Q: What does DFT-r2SCAN give for InSb2Te4 (R-3m)?
A: The volume is 32.8 Å³ per atom.

Task: estimate the r2SCAN+U result for Zn3ScMo2O8 (P-1).
Answer: volume 11.6 Å³ per atom

Q: What does DFT-r2SCAN give for Y2Ir2Si (C2/m)?
A: The density is 9.93 g/cm³, the energy above competing phases is 103 meV/atom, the cohesive energy is 6.38 eV/atom and the states at Fermi level is 0.55 per eV per atom.

Q: What does DFT-r2SCAN give for Pd3ScLi4 (Immm)?
A: The shear modulus is 23 GPa and the Young's modulus is 61 GPa.

Q: What does DFT-PBEsol give for Sc3Se2S2 (C2/m)?
A: The phonon-limited resistivity at 300 K is 28.7 μΩ cm.

Task: estimate the DFT-r2SCAN result for the (010) surface plane of RbCdS3C3N3 (P2_1/c).
Answer: ionization energy 5.53 eV

Q: What does r2SCAN, with independent particles give for GaAuZr (P-6m2)?
A: The film's extinction coefficient k at 193 nm is 2.45 and the film's refractive index n at 193 nm is 1.65.

Task: estimate the DFT-r2SCAN result for Nb6Zn7 (R-3m).
Answer: magnetic moment 0.00 μB per atom

Task: estimate the r2SCAN+U result for Li4CuNi3P4O16 (Pm).
Answer: magnetic moment 0.04 μB per atom

Q: What does r2SCAN+rVV10 give for CdI2-type ZrSe2?
A: The lattice thermal conductivity along a at 300 K by the Boltzmann equation in r2SCAN is 11.03 W/(m K), the lattice thermal conductivity along b at 300 K by the Boltzmann equation in r2SCAN is 11.03 W/(m K), the lattice thermal conductivity along c at 300 K by the Boltzmann equation in r2SCAN is 2.22 W/(m K), the free path beyond which half of the heat is carried at 300 K by the Boltzmann equation in r2SCAN is 53.0 nm, the mean lattice thermal conductivity with one isotope of each element at 300 K by the Boltzmann equation in r2SCAN is 8.23 W/(m K) and the share of the heat-carrying phonons' scattering that is by four-phonon collisions at 300 K by the Boltzmann equation in r2SCAN is 6.0 %.

Task: estimate the r2SCAN+rVV10 result for RbCsSe5 (P2_12_12_1).
Answer: shear modulus 8 GPa and Young's modulus 21 GPa

Task: estimate the DFT-r2SCAN result for Co5Fe3 (Cmmm).
Answer: density 8.49 g/cm³, energy above competing phases 15 meV/atom, cohesive energy 4.85 eV/atom and states at Fermi level 0.68 per eV per atom

Q: What does r2SCAN+rVV10 give for the (001) surface plane of OsBaSi (P4/nmm)?
A: The surface energy is 0.23 J/m².

Q: What does DFT-r2SCAN give for diamond cubic Si (Fd-3m)?
A: The bulk modulus is 97 GPa.
Experiment gives it a bulk modulus of 98 GPa (cubic diamond, 298 K).

Task: estimate the r2SCAN+rVV10 result for Na3TeF (Pm-3m).
Answer: bulk modulus 35 GPa

Q: What does DFT-r2SCAN give for BeZn2MgO4 (Pmn2_1) (temperature: 300)?
A: The lattice thermal conductivity along c at 300 K by the Boltzmann equation in r2SCAN is 22.10 W/(m K).

Q: What does PBEsol, for the best-conducting or the mean polarisation give for Ga2La (P6/mmm) (wavelength: 555, thickness: 200) (remark: above a zero of ε1 at 0.73 eV that is too damped to count)?
A: The energy of the lowest plasmon for the best-conducting or the mean polarisation is 12.61 eV.

Task: estimate the optB86b-vdW result for Bi2P2S3 (R-3m).
Answer: density 5.93 g/cm³, energy above competing phases 164 meV/atom and states at Fermi level 0.15 per eV per atom

Q: What does AMSET (on r2SCAN's bands) give for ordered Mg0.75Cd0.25O (Cm)?
A: The mobility of electrons in the photodiode is 113.3 cm²/(V s) and the mobility of holes in the photodiode is 3.4 cm²/(V s).

Q: What does DFT-HSE06 give for MgGeTeO6 (P312)?
A: The calculated least direct gap is 4.99 eV, the density is 5.47 g/cm³ and the energy above competing phases is -9 meV/atom.

Task: estimate the r2SCAN+U result for CoTe6O13 (R-3).
Answer: bulk modulus 48 GPa

Q: What does vdW-DF3-opt2 give for Pd5BiSe2 (I4/mmm)?
A: The calculated band gap is 0.00 eV.

Task: estimate the DFT-r2SCAN result for Al2Sr3O6 (I4/mmm) (element: O).
Answer: mean screening shift of O 1s 2.07 eV

Task: estimate the phonons alone in PBEsol, at 300 K result for anti-rutile Ti2N.
Answer: mean free path of electrons at 300 K 6.5 nm